{"formula": "non-crystalline InGaZnO4", "case": "In atom (bonded to 6 O; 2.66 Å from the defect) at interstitial H (charge +1; as a hydroxyl; nearest metals Zn at 2.4 Å, Zn at 2.5 Å, Zn at 2.5 Å, In at 2.7 Å and Ga at 2.9 Å)", "xc": "LAK on r2SCAN geometries", "remark": "such values missed their lab check, which had only other elements; a learned potential made the glass", "quadrupole coupling C_Q of ¹¹⁵In [MHz]": -234}